* thiourea (CH$_{4}$N$_{2}$S) phase VI, at 1.5 GPa: HSE06+D3 computed bandgap 4.39 eV
* Au8In3Sn (R3m): r2SCAN+SOC computed bandgap 0.00 eV
* rhombohedral CsS$_{3}$I (R3m, No. 160): GGA-PBEsol (remark: doubtful) average volume per atom 36.4 Å^3/atom
* WIr2Co (Amm2): r²SCAN net magnetic moment μ 0.32 μB/atom
* orthorhombic Pt$_{5}$Au (Cmmm, No. 65): EAM (force field) average volume per atom 15.4 Å^3/atom
* cubic TiNb$_{15}$ (Pm$\bar{3}$m, No. 221): GGA-PBEsol density of states within about 0.4 eV of the Fermi energy 1.431 states/eV per atom
* Mg2Ni2Al (Immm): DFT-LDA (remark: doubtful: it includes the strain energy of another functional's geometry) E$_{form}$ -0.29 eV/atom
* orthorhombic USSe (Pnma, No. 62), +1% uniaxial strain along [100]: HSE average volume per atom 22.1 Å^3/atom